Task: estimate the DFT (PBEsol) result for an α-In2Se3-type monolayer of Ga2SSe2 (S-Ga-Se-Ga-Se from the bottom) (the polar form is the one with its fourfold metal below, uniform polarization reversal at fixed lattice) (remark: not checked against measurements).
Answer: switching barrier (from the polar form) 113.99 meV per 5-atom cell and switching barrier (back from the reversed form) 81.77 meV per 5-atom cell